{"formula": "RuCoSi2", "sg": "P21", "case": "(100) surface, 9.1 Å film", "xc": "PBEsol", "average nearest-neighbour interatomic distance [Å]": 2.307, "film thickness (nucleus to nucleus) [Å]": 7.960, "min. internuclear distance [Å]": 2.287}
{"formula": "VAsBr", "sg": "P3m1, no. 156", "case": "two-dimensional (2D) nanosheet, 1 layer thick", "xc": "PBE+D3(BJ)", "remark": "doubtful", "average nearest-neighbour interatomic distance [Å]": 2.513, "out-of-plane distance between the outermost atoms [Å]": 3.195, "unit-cell parameter a [Å]": 3.416}
{"formula": "WTi2Si6", "case": "slab cut parallel to the (100) plane, ~8 Å thick ({001} of the parent tetragonal lattice), outermost Si replaced by Al", "xc": "PBEsol", "average nearest-neighbour interatomic distance [Å]": 2.614, "out-of-plane distance between the outermost atoms [Å]": 6.840, "separation between a replacement atom and the closest atom in the rest of the thin film [Å]": 2.641}
{"formula": "hcp Cu", "sg": "P63/mmc", "case": "(0001) surface, 8.2 Å film", "xc": "PBEsol", "average nearest-neighbour interatomic distance [Å]": 2.506, "film thickness (nucleus to nucleus) [Å]": 6.130, "min. internuclear distance [Å]": 2.506}
{"formula": "GaAlO3 (0001)", "sg": "R-3, no. 148", "case": "film 4.4 angstroms in thickness", "xc": "PBEsol", "average nearest-neighbour interatomic distance [Å]": 1.807, "film thickness (nucleus to nucleus) [Å]": 2.759, "min. internuclear distance [Å]": 1.785}
{"formula": "BiSbTe3", "sg": "P2_1/m, no. 11", "case": "two-dimensional (2D) nanosheet, N = 2 layers", "xc": "PBE+D3(BJ)", "average nearest-neighbour interatomic distance [Å]": 3.030, "out-of-plane distance between the outermost atoms [Å]": 17.54, "mean layer spacing [Å]": 10.07}
{"formula": "YNbSe4", "sg": "P2/m", "case": "sheet, 2 layers", "xc": "PBE+D3(BJ)", "average nearest-neighbour interatomic distance [Å]": 2.628, "out-of-plane distance between the outermost atoms [Å]": 9.180, "mean layer spacing [Å]": 5.940}
{"formula": "Pd2GeSi (100)", "sg": "Pmn2_1, no. 31", "case": "film 3.5 angstroms in thickness", "xc": "PBEsol", "average nearest-neighbour interatomic distance [Å]": 2.328, "film thickness (nucleus to nucleus) [Å]": 2.412, "min. internuclear distance [Å]": 2.269}
{"formula": "sodium selenide (Na2Se)", "case": "slab cut parallel to the (110) plane, ca. 10 Å thick, outermost sodium exchanged for lithium", "xc": "PBE", "average nearest-neighbour interatomic distance [Å]": 2.738, "out-of-plane distance between the outermost atoms [Å]": 6.693, "separation between a replacement atom and the closest atom in the rest of the thin film [Å]": 2.666}
{"formula": "MnKP (100)", "sg": "P4/nmm, no. 129", "case": "film 7.6 angstroms in thickness", "xc": "PBE", "remark": "not the ground state", "average nearest-neighbour interatomic distance [Å]": 2.586, "film thickness (nucleus to nucleus) [Å]": 5.944, "min. internuclear distance [Å]": 2.207}
{"formula": "BaSi", "sg": "Cmcm", "case": "(100) surface, 9.9 Å film", "xc": "r2SCAN", "average nearest-neighbour interatomic distance [Å]": 2.886, "film thickness (nucleus to nucleus) [Å]": 7.925, "min. internuclear distance [Å]": 2.433}
{"formula": "WZrCu2O6 (11-20)", "sg": "R-3, no. 148", "case": "film 5.2 angstroms in thickness", "xc": "PBEsol", "average nearest-neighbour interatomic distance [Å]": 1.859, "film thickness (nucleus to nucleus) [Å]": 5.375, "min. internuclear distance [Å]": 1.796}
{"formula": "AuHf2", "case": "slab cut parallel to the (110) plane, ca. 9 Å thick, outermost gold exchanged for copper", "xc": "PBEsol", "average nearest-neighbour interatomic distance [Å]": 2.757, "out-of-plane distance between the outermost atoms [Å]": 6.595, "separation between a replacement atom and the closest atom in the rest of the thin film [Å]": 2.715}
{"formula": "zinc-blende gallium nitride (110)", "sg": "F-43m, no. 216", "case": "film 7.9 angstroms in thickness", "xc": "LDA", "average nearest-neighbour interatomic distance [Å]": 1.884, "film thickness (nucleus to nucleus) [Å]": 6.354, "min. internuclear distance [Å]": 1.826}
{"formula": "zirconium monogermanide (ZrGe)", "sg": "Pnma, no. 62", "case": "(010) slab, film 7.9 angstroms in thickness", "xc": "PBE", "average nearest-neighbour interatomic distance [Å]": 2.655, "film thickness (nucleus to nucleus) [Å]": 6.121, "min. internuclear distance [Å]": 2.582}
{"formula": "Ni2GeSi (010)", "sg": "P2_1/m, no. 11", "case": "film 3.4 angstroms in thickness", "xc": "PBE", "average nearest-neighbour interatomic distance [Å]": 2.248, "film thickness (nucleus to nucleus) [Å]": 2.931, "min. internuclear distance [Å]": 2.211}
{"formula": "tetragonal tungsten disilicide (001)", "sg": "I4/mmm, no. 139", "case": "film 3.9 angstroms in thickness", "xc": "PBE", "average nearest-neighbour interatomic distance [Å]": 2.537, "film thickness (nucleus to nucleus) [Å]": 2.503, "min. internuclear distance [Å]": 2.504}
{"formula": "Mo3Se2S4", "sg": "P1, no. 1", "case": "two-dimensional (2D) nanosheet, 1 layer thick", "xc": "PBE+D3(BJ)", "average nearest-neighbour interatomic distance [Å]": 2.429, "out-of-plane distance between the outermost atoms [Å]": 3.465, "unit-cell parameter a [Å]": 5.528}
{"formula": "germanium dioxide (GeO2)", "case": "slab cut parallel to the (101) plane, ca. 7 Å thick, outermost oxygen exchanged for sulfur", "xc": "PBEsol", "average nearest-neighbour interatomic distance [Å]": 1.948, "out-of-plane distance between the outermost atoms [Å]": 7.549, "separation between a replacement atom and the closest atom in the rest of the thin film [Å]": 2.207}
{"formula": "orthorhombic nickel germanide (001)", "case": "film 8.6 angstroms in thickness", "xc": "PBEsol", "average nearest-neighbour interatomic distance [Å]": 2.333, "film thickness (nucleus to nucleus) [Å]": 7.458, "min. internuclear distance [Å]": 2.323}
{"formula": "AlScN2 (11-20)", "sg": "P3m1, no. 156", "case": "film 10.0 angstroms in thickness", "xc": "r2SCAN", "average nearest-neighbour interatomic distance [Å]": 1.904, "film thickness (nucleus to nucleus) [Å]": 8.605, "min. internuclear distance [Å]": 1.806}
{"formula": "HfC", "case": "(110) film, about 10 Å thick, with B for the outermost C", "xc": "LDA", "average nearest-neighbour interatomic distance [Å]": 2.233, "out-of-plane distance between the outermost atoms [Å]": 8.395, "separation between a replacement atom and the closest atom in the rest of the thin film [Å]": 2.305}
{"formula": "cadmium telluride (CdTe)", "case": "(110) slab, film 9.3 angstroms in thickness", "xc": "PBE", "average nearest-neighbour interatomic distance [Å]": 2.816, "film thickness (nucleus to nucleus) [Å]": 7.503, "min. internuclear distance [Å]": 2.810}
{"formula": "CdZnSeTe", "sg": "R3m", "case": "(11-20) surface, 4.4 Å film", "xc": "PBE", "average nearest-neighbour interatomic distance [Å]": 2.514, "film thickness (nucleus to nucleus) [Å]": 2.668, "min. internuclear distance [Å]": 2.426}
{"formula": "titanium nitride (TiN)", "case": "slab cut parallel to the (110) plane, ca. 9 Å thick, outermost titanium exchanged for tantalum", "xc": "PBE", "average nearest-neighbour interatomic distance [Å]": 2.101, "out-of-plane distance between the outermost atoms [Å]": 7.630, "separation between a replacement atom and the closest atom in the rest of the thin film [Å]": 2.072}
{"formula": "Ga2S3", "sg": "R-3c", "case": "(11-20) surface, 12.4 Å film", "xc": "PBE", "average nearest-neighbour interatomic distance [Å]": 2.292, "film thickness (nucleus to nucleus) [Å]": 12.93, "min. internuclear distance [Å]": 2.242}
{"formula": "Ge2Sc2S5", "sg": "P-3m1, no. 164", "case": "two-dimensional (2D) nanosheet, 1 layer thick", "xc": "rev-vdW-DF2", "average nearest-neighbour interatomic distance [Å]": 2.596, "out-of-plane distance between the outermost atoms [Å]": 12.14, "unit-cell parameter a [Å]": 3.761}
{"formula": "Zn2MgS3 (010)", "sg": "Cm, no. 8", "case": "film 11.5 angstroms in thickness", "xc": "LDA", "average nearest-neighbour interatomic distance [Å]": 2.282, "film thickness (nucleus to nucleus) [Å]": 9.865, "min. internuclear distance [Å]": 2.218}
{"formula": "PbZnTe2", "sg": "P63mc", "case": "sheet, 1 layer", "xc": "PBE+D3(BJ)", "average nearest-neighbour interatomic distance [Å]": 2.768, "out-of-plane distance between the outermost atoms [Å]": 5.221, "unit-cell parameter a [Å]": 4.327}
{"formula": "MoLiC2 (11-20)", "sg": "R-3m, no. 166", "case": "film 6.1 angstroms in thickness", "xc": "r2SCAN", "average nearest-neighbour interatomic distance [Å]": 1.974, "film thickness (nucleus to nucleus) [Å]": 4.808, "min. internuclear distance [Å]": 1.874}
{"formula": "AgCuS", "sg": "Pnma", "case": "(010) surface, 7.9 Å film", "xc": "r2SCAN", "average nearest-neighbour interatomic distance [Å]": 2.268, "film thickness (nucleus to nucleus) [Å]": 6.794, "min. internuclear distance [Å]": 2.140}
{"formula": "CuLiS (11-20)", "sg": "P6_3/mmc, no. 194", "case": "film 9.7 angstroms in thickness", "xc": "r2SCAN", "average nearest-neighbour interatomic distance [Å]": 2.293, "film thickness (nucleus to nucleus) [Å]": 8.468, "min. internuclear distance [Å]": 2.137}